First-principles data

formula	space group	system	theory	remark	result
amorphous InGaZnO4 of low density (5.53 g/cm³)	-	O atom (bonded to 2 In, 1 Ga and 1 Zn at 1.84 to 2.38 Å), defect-free, quenched sample 7	r2SCAN with semicore states	such values missed their lab check; a learned potential made the glass	C_Q (e²qQ/h) of ¹⁷O -2.63 MHz
Zr-alloyed polar Pca2₁ HfO₂ with Zr on 75% of cation sites	-	stress-free, one quasi-random Zr24Hf8O64 cell, uniform polarization reversal with the polar and spacer layers swapping roles	DFT-PBEsol	not checked against measurements	E_reversed − E_initial (dopants fixed in place) 0.0 meV per formula unit; c-axis spontaneous polarization, half the polarization change on switching 54.5 μC/cm2
scandium-doped ZrO₂, antipolar orthorhombic phase (Pbca), 6.25% of cation sites doped, 1.56% of oxygen sites vacant as compensation	-	clamped to the polar phase's (111) plane at +1% biaxial strain, in its own lowest orientation, one quasi-random Zr30Sc2O63 cell	DFT (LDA)	not checked against measurements	theoretical band gap (counting any defect levels) 3.47 eV
an isolated pair of neutral Sr and Cd atoms	-	lowest electronic state found, spin-unrestricted	scalar-relativistic r2SCAN	-	N_α − N_β at R = 2.4 Å 2; N_α − N_β at R = 2.6 Å 2; N_α − N_β at R = 2.8 Å 0.00; N_α − N_β at R = 3 Å 0.00; N_α − N_β at R = 3.25 Å 0.00; N_α − N_β at R = 3.5 Å 0.00
H/Si(100)-(2×1) (1 ML, one H per dimer atom)	-	Co atom (in C5H5Co; bonded to 5 C, and to 3 Si of the surface) of the adsorbed product of the step Si-H* + CoCp2 → Si-Co(C5H5)* + CpH, coverage 0.85 per nm²	HSE06 ΔSCF on r2SCAN+rVV10 geometries	not checked against measurements; the product may have lower forms; about the mean of a spin-split line; less sure for a transition metal in a compound	core-level Co 2p3/2 binding-energy shift (relative to Co bonded to 7 C in gaseous CoCp(CO)2) -2.52 eV
aqueous-phase reaction of the [B(OH)₃-F]⁻ anion with water to break the B-F bond	-	3 further explicit waters, in pure water, dissociative path	r2SCAN-D4/SMD//B3LYP-D4	this method missed its lab check; the change with temperature is unreliable	log₁₀(k_TST/s⁻¹) per bond (pure H₂O, 80 °C) 7.1; log₁₀(k_TST/s⁻¹) per bond (pure H₂O, 160 °C) 6.6
ion-pair channel e⁻ + HOCH₂CH₂OH(g) → CH₂CH₂OH⁺(g, rearranged) + OH⁻(g) + e⁻	-	parent molecule: ethylene glycol	r2SCAN-D4//ωB97X-D3(BJ)	not checked against measurements	thermochemical threshold at 0 K 8.62 eV
amorphous gallium zinc oxide with an atomic Ga:Zn ratio of 1:5	-	metal with the most spin at interstitial H (charge 0; with a neutral H atom or a hole on O)	DFT-r2SCAN	a learned potential made the glass; the isotropic part lacks core polarization; such forms are almost never the stable ones; some sites aren't minima in HSE06; some sites ionize in HSE06	isotropic ⁶⁷Zn hyperfine coupling (mean over 9 sites where that is Zn) -35.0 MHz; isotropic ⁶⁷Zn hyperfine coupling (lowest of 9 sites where that is Zn) -64.0 MHz; isotropic ⁶⁷Zn hyperfine coupling (highest of 9 sites where that is Zn) 13.0 MHz; scatter (1σ) of the isotropic ⁶⁷Zn hyperfine coupling (over 9 sites where that is Zn) 28 MHz; isotropic ⁶⁷Zn hyperfine coupling (mean over the 3 sites where it's bonded to 3 O and 1 H) -15.0 MHz; isotropic ⁶⁷Zn hyperfine coupling (mean over the 6 sites where it's bonded to 4 O and 1 H) -44.0 MHz
(-101) twin interface in monoclinic ZrO₂	-	-	DFT-r2SCAN	not checked against measurements	work of separation 2.30 J/m^2
chlorinated monoclinic HfO2(-111), with 9.2 Cl per nm²	-	reaction HfH3* + Cl* → Hf vacancy + HfH3Cl(g) at a top Hf atom (originally bonded to 4 O and 3 Cl), 1.31 nm² cell	HSE06-D3(BJ)//r2SCAN+rVV10	not checked against measurements; includes the strain of a crowded layer; may include a rearrangement of the surface	energy change on desorption of the etch product 5.84 eV
clean (0001) surface of ruthenium	-	(1-ethyl-1,4-cyclohexadiene)(ethylbenzene)ruthenium adsorbed on a full inhibitor layer of butanethiol (bound by BuSH → C4H9S* + ½ H2; 5.7 per nm²), 1.57 nm² cell, gas at 10 Pa	transition-state theory on optB88-vdW//r2SCAN+rVV10	not checked against measurements; with estimated vibrations	log10(equilibrium coverage) of the molecularly adsorbed species at 250 °C, as a fraction of sites and with reactions neglected -8.8
amorphous SiO₂ surface bearing 4.1 OH per square nanometer	-	etch step (*O)2SiF2 + COF2(g) → (*O)SiF3 + *OCOF (COF2 breaking the Si-O back bond; once the site has reacted with 1 HF), at the Si that starts bonded to F at 1.57, F at 1.58, O at 1.59 and O at 1.61 Å, whose 1.61 Å bond breaks, 1.45 nm² cell	transition-state theory on HSE06-D3(BJ)//r2SCAN+rVV10 with a CCSD(T) cluster correction	r2SCAN+rVV10 missed its lab check on barriers; one patch of a glass that a learned potential made; one site of one small amorphous model; the surface is metastable, as it has a lower form	log10(r/s⁻¹) for barrier crossing per vacant site from the gas at 1 Torr and 25 °C -27.9; log10(r/s⁻¹) for barrier crossing per vacant site from the gas at 1 Torr and 250 °C -15.8; log10(r/s⁻¹) for barrier crossing per vacant site from the gas at 1 Torr and 600 °C -9.1; decadic logarithm of the barrier-crossing rate constant in s⁻¹ from the adsorbed state at 25 °C -25.0; decadic logarithm of the barrier-crossing rate constant in s⁻¹ from the adsorbed state at 250 °C -9.6; decadic logarithm of the barrier-crossing rate constant in s⁻¹ from the adsorbed state at 600 °C -1.4
reaction 5 TaF5(g) + 37/4 SiCl4(g) + 37/2 H2(g) → Ta5Si3(s) + 25/4 SiF4(g) + 37 HCl(g)	-	-	optB88-vdW//rev-vdW-DF2	this method missed its lab check, putting depositions too far uphill	reaction energy without zero-point or thermal corrections 20.56 eV; ΔG_rxn (200 °C, each gas at 1 bar) 13.34 eV; ΔG_rxn (300 °C, each gas at 1 bar) 11.79 eV; ΔG_rxn (400 °C, each gas at 1 bar) 10.27 eV
clean NiSi(010) facet (space group No. 62 in the Pnma setting, shortest lattice vector b)	-	reaction HfCl4 → HfCl3* + Cl* at a full inhibitor layer of aniline (bound by aniline → C6H6N* + H*; 2.7 per nm²), less one molecule per cell,, 1.13 nm² cell	r2SCAN+rVV10	other bonds change too; the slab has a lower form	Hf–Cl distance between the reacting atoms in the transition state 3.11 Å; Hf–Si distance between the reacting atoms in the transition state 2.71 Å; Cl–Si distance between the reacting atoms in the transition state 2.17 Å
a free-standing (001) film of 4 cation layers cut from polar orthorhombic (Pca21) Hf0.5Zr0.5O2	-	polar axis c, Hf and Zr in alternate planes, with 1 × (OH⁻ added on the positive face and H⁺ added on the negative face) per 26 Å² cell	r2SCAN on r2SCAN+rVV10 geometries	not checked against measurements; sensitive to the arrangement of H	vacuum level (VL) offset of the +P face with respect to the −P face 0.05 eV
beta-Ga2O3	C2/m	N on O's site next to a vacancy of O, charge 0, spin 1/2, on the O site with 3 Ga at a mean 1.91 Å and the O site with 4 Ga at a mean 2.01 Å, about Cs symmetry, nucleus: N with 4 Ga at 1.91 to 1.98 Å, part of the defect, 4.16 Å from the atom with the most spin	PBEsol on HSE06 geometries	this charge is never the stable one	¹⁴N Fermi contact hyperfine constant 14.4 MHz; dipolar hyperfine coupling T of ¹⁴N (A∥ = A_iso + 2T) 1.15 MHz; C_Q(¹⁴N) 1.29 MHz; Voronoi spin population of the atom 0.027 electrons
clean, flat (210) facet of CsCl-structured NiAl with Ni termination	-	primitive surface cell	LAK + Boltzmann transport	the same calculation in r2SCAN missed its lab check on pure metals	diffuse scattering fraction 1 - p (0 for specular scattering) 0.747; Δρ·d per surface, thick-film limit, averaged over current directions 9.77 μΩ cm nm; (ρ − ρ_bulk)·d per surface of a thick film, current parallel to [001] 8.11 μΩ cm nm; (ρ − ρ_bulk)·d per surface of a thick film, current parallel to [1-20] 11.42 μΩ cm nm; complement of the specularity parameter, 1 - p, before structural relaxation (0 for specular scattering) 0.739; (ρ − ρ_bulk)·d per surface of a thick film in the fully diffuse limit 13.07 μΩ cm nm
gas-phase reaction PEt3 + NH3 → PEt2(NH2) + C2H6	-	-	PBE0-D3(BJ)	not checked against measurements	reaction enthalpy change, ΔH_rxn (298 K) -18.0 kJ mol⁻¹; entropy of reaction at 298 K and 1 bar 12 J/(mol K)
gaseous MgI⁺	-	singlet, cation of: magnesium monoiodide	ωB97X-D3(BJ)	-	Hirshfeld charge on Mg 1.05 e; Hirshfeld charge on I -0.05 e
Ge(111), with one H on each top Ge atom	-	etch step (*Ge)GeF3 + HF(g) → *GeH + GeF4(g) (HF breaking the last Ge-Ge back bond; once the site has reacted with 2 HF), 1.25 nm² cell	rev-vdW-DF2//r2SCAN+rVV10	not checked against measurements; a better way to the gas may need less; may include the relief of strain in an etched pit; other bonds change too; the product probably lies well above its usual form	energy required to desorb the volatile reaction product 0.28 eV
CH₃CNHCH₃ adsorbed on the Rh(111) surface	-	-	r2SCAN+rVV10//rev-vdW-DF2	the same calculation in rev-vdW-DF2 missed its lab check; the slab's lower magnetic state isn't used	formation energy referenced to gas-phase CH₄, NH₃ and H₂ 1.78 eV
NbP	#109	unsupported 1.09-nm-thick nanosheet with (112) faces, made, 10 atomic layers, unlike faces with the top one Nb-terminated	PBEsol on rescaled r2SCAN geometries	functionals differ widely on its moments	DOS at E_F 0.421 states/(eV atom)
4H-SiC	-	beryllium substituting for carbon, on the quasi-cubic site of C, net spin 2 μB at charge 0 and 1 μB at charge -1	DD-r2SCAN	the same atoms are lower as another defect; the spin is unsure; such barriers missed their lab check, and real ones can be far lower	electron capture barrier from Marcus theory (initial charge state 0) 0.85 eV; Marcus hole-capture barrier, q = -1 1.05 eV
elementary step Al(N(CH₃)₂)3F* → Al(N(CH₃)₂)2F* + N(CH₃)₂* over the Al–Ir-terminated (110) surface of IrAl	-	-	RPBE//rev-vdW-DF2	-	E_TS − E_IS, with the adsorbed reactant as initial state 0.26 eV